Computed values

| Formula | Space group | System | Functional | Remark | Result |
|---|---|---|---|---|---|
| hcp Ru(0001) / 1 atomic plane of bcc Mo(110) / hcp Ru(0001) junction | - | bottom-to-top order, 15:14:15 commensurate interface supercell (surface cells per layer), max. strain 1.8%, layer-to-layer twist of close-packed rows 11°, then 11° | PBEsol | the same calculation in r2SCAN missed its lab check; an idealized interface; a layer is distorted or partly rebuilt | interfacial adhesion energy between the Mo and the upper Ru 5.90 J m⁻² |
| bare α-Al2O3(0001) | - | surface Al atom (bonded to 3 O, and to Cl of the adsorbate; 0.4 Å above the adsorbate-free surface's top heavy atom; one of 3 alike) beside intact adsorbed ZrCl4, coverage 0.73 per nm² | r²SCAN+rVV10 | - | length of the shortest aluminum–oxygen bond 1.68 Å; longest Al–O bond 1.82 Å; r(Al_surf–Cl_ads) 2.25 Å |
| beta-Ga2O3 | C2/m | Cl on O's site next to N on O's site, in its lowest form at each charge | DD-r²SCAN | the pair may not be bound; not checked against measurements | ΔV$_{rel}$ (q = +2, E$_{F}$ = E$_{V}$) 14.4 Å^3; charge-state +2 relaxation volume, Fermi level pinned to the conduction band edge 28.8 Å^3; sensitivity of the defect formation energy to biaxial tensile strain in the (001) plane, charge state +2, electron chemical potential at the VBM -303 meV/%; formation energy strain slope, uniaxial tension ∥ [100], q = +2, E$_{F}$ − E$_{VBM}$ = 0 -114 meV/% |
| hydroxylated monoclinic HfO$_{2}$ ($\bar{1}$11) facet with 2.3 terminal OH and 2.3 μ-OH groups per nm² | - | surface O atom (bonded to 2 Hf, and to Al of the adsorbate; 0.7 Å below the adsorbate-free surface's top heavy atom) beside the adsorbed product of the step O-H* + AlEt3 → O-AlEt2* + C2H6, surface coverage 0.76 nm⁻² | r²SCAN on r²SCAN+rVV10 geometries | the product may have lower forms | Bader atomic charge q(O) in the electronic ground state -1.43 e; Bader charge of O with the core hole (hole charge included) -0.85 e |
| In-Zn-O in the amorphous phase (In:Zn at. ratio 5:1) | - | In atom (bonded to 6 O at 2.12 to 2.48 Å), defect-free, melt-quenched sample 1 | r²SCAN | such values missed their lab check, which had only other elements; a learned potential made the glass | nuclear quadrupole interaction constant C_Q(¹¹⁵In) 225 MHz; electric field gradient asymmetry parameter 0.31 |
| reaction Ti(CH3CH(CH3)O)* → Ti* + CH3CH(CH3)O* on Si-terminated C49-TiSi2(021) (axes a < c < b) | - | - | rev-vdW-DF2 | this method puts whole depositions too far uphill | ΔE$_{rxn}$ (species adsorbed separately) 0.45 eV |
| CH$_{3}$CHCH$_{2}$ on Co(0001) | - | - | rev-vdW-DF2 | - | ΔZPVE on adsorption -0.01 eV; q$_{Bader}$(ads) -0.31 e; adsorption-induced work function change at a coverage of one adsorbate per 0.85 nm² -0.78 eV; highest harmonic vibrational frequency of the adsorbate 2998 1/cm |
| gaseous (SiMeCl2)2 | - | name: 1,1,2,2-tetrachloro-1,2-dimethyldisilane | ωB97X-D3(BJ) | - | zero point energy (ZPE) 2.262 eV |
| SrTiO$_{3}$ perovskite | - | I4cm phase, (001) film, biaxial strain of -3%, a ≤ b in pseudocubic notation | PBEsol | not checked against measurements; omits the quantum motion that keeps real SrTiO3 non-polar | average polar displacement of Ti along a 0.000 Å; b component of the average Ti polar displacement 0.000 Å; site-averaged Ti polar displacement δ$_{c}$ 0.146 Å |
| unpassivated (100) surface of silicon with p(2×2)-ordered asymmetric dimers | - | etch step ClF3(g) → ClF (near the surface, with no covalent bond to it) + 2 F (each on 1 Si) (ClF3 breaking its Cl-F bond), periodic slab with a lateral area of 1.18 nm² | r²SCAN+rVV10 | - | zero-point energy correction to the reaction energy relative to the separated reactants 0.04 eV |
| Si2H6 adsorbed on bare amorphous InGaZnO4 | - | coverage 0.86 per nm², intact | RPBE-D3//r²SCAN+rVV10 | not checked against measurements; one small patch, and a learned potential made the glass; at best metastable, as a reacted form is lower in r2SCAN+rVV10 | E$_{slab}$+ads − E$_{slab}$ − E$_{ads}$,free -0.82 eV |
| clean monoclinic WO$_{3}$(001) | - | ordered monolayer of the sulfonic acid C18H38O3S (R-SO3H → RSO3* + H*, R = octadecyl, H* on a surface anion), molecules packed at 1.84 per nm², 1 to a cell | rev-vdW-DF2 | protons moved, so the layer isn't quite the equation's product | number of gauche defects in the tails 0 per cell; average number of bonds to the surface 1 per molecule; O(molecule)–W(surface) bond length 2.27 Å |
| amorphous MoO$_{3}$ slab with a surface OH density of 4.1 per nm², modeling the native oxide on molybdenum | - | reaction [C2H3O2]* + Hf(NMe2)4 → NMe2* + [C2H3O2]Hf(NMe2)3* (Hf(NMe2)4 = tetrakis(dimethylamido)hafnium) at a full inhibitor layer of acetic acid (bound by AcOH + OH* → C2H3O2* + H2O; 4.1 per nm²), less one molecule per cell,, lateral cell area: 1.46 nm² | r²SCAN+rVV10 | not checked against measurements; from a constrained structure, not a true saddle; its electronic state is in doubt; one patch of a glass that a learned potential made; the reference layer relaxed to a lower form | reaction barrier from the adsorbed state 0.52 eV |
| polar orthorhombic (Pca21) HfO2 with Sc on 6.25% of the cation sites and Nb on 6.25% of the cation sites | - | stress-free, one quasi-random Hf28Sc2Nb2O64 cell | r²SCAN+rVV10 | - | cell volume per cation 32.92 Å^3; avg. polar displacement of anions vs. ideal fluorite lattice sites 0.286 Å |
| ZrSi2 | Cmcm | interstitial Zr, in an open site, not as a dumbbell, lowest such form found | PBEsol + dilute-defect thermodynamics with r²SCAN vibrations | not checked against measurements | lg c$_{d}$ at thermal equilibrium, 400 °C, stoichiometric material, c$_{d}$ per lattice site -42.5; log10 c$_{eq}$ (per lattice site) at 400 °C, Si-rich by 0.2 at.% -48.9; log10 c$_{eq}$ (per lattice site) at 400 °C, Zr-rich by 0.2 at.% -28.6 |
| gas-phase reaction HfCl4(C2H4) → HfCl4 + C2H4 | - | - | PBE0-D3(BJ) | not checked against measurements | bond-breaking enthalpy at 298 K 18.6 kJ/mol; entropy of reaction at 298 K and 1 bar 125 J/(mol K) |